Simulation summary

RbKTl2Br2Cl2 (P2/m); r2SCAN0; energy of mixing from RbKTl2Cl4 and RbKTl2Br4 in the P2/m structure 11.09 meV/atom